Computed values

When substitutional Ge on the Al site complexed with substitutional Be on the Al site in 2H-AlN (charge +1, spin 1/2, about C1 symmetry, nucleus: Be with 3 N at 1.70 to 1.77 Å, part of the defect, 2.56 Å from the atom with the most spin) is calculated with HSE06, the isotropic hyperfine coupling constant for ⁹Be is 1.56 MHz, the dipolar hyperfine coupling constant T of ⁹Be (A∥ = a_iso + 2T) is -0.62 MHz, the quadrupole interaction constant eQV_zz/h for ⁹Be is 1.98 MHz, the nuclear quadrupole coupling asymmetry η is 0.27, the spin density integrated over the atom's Voronoi cell is 0.008 electrons and the net s-electron spin within the atom's projector augmented-wave sphere is -0.001 electrons.